Simulation summary

| compound | space group | case | method | remark | isotropic ⁹¹Zr hyperfine coupling a [MHz] |
|---|---|---|---|---|---|
| HfZrO4 | Pc | C on O's site next to a vacancy of O, polar orthorhombic phase, Hf and Zr in alternate (001) planes, charge +1, spin 1/2, on the O site with 2 Hf and 2 Zr at a mean 2.19 Å and the O site with 2 Hf and 2 Zr at a mean 2.19 Å, about C1 symmetry, nucleus: Zr with 6 O at 2.06 to 2.28 Å and 1 C at 2.32 Å, 2.32 Å from the atom with the most spin | r2SCAN on HSE06 geometries | this charge is never the stable one; the isotropic part is numerically unsure by about 3 MHz; the isotropic part lacks core polarization; in a test radical the isotropic part was over 25% off the all-electron value | -41.6 |
| monoclinic ZrO2 | P21/c | C on O's site, charge -1, spin 1/2, on the O site with 4 Zr at a mean 2.21 Å, about C1 symmetry, nucleus: Zr with 6 O at 2.07 to 2.32 Å and 1 C at 2.19 Å, 2.19 Å from the atom with the most spin | r2SCAN on HSE06 geometries | this charge is never the stable one; the isotropic part is numerically unsure by about 3 MHz; the isotropic part lacks core polarization; in a test radical the isotropic part was over 25% off the all-electron value | -31.6 |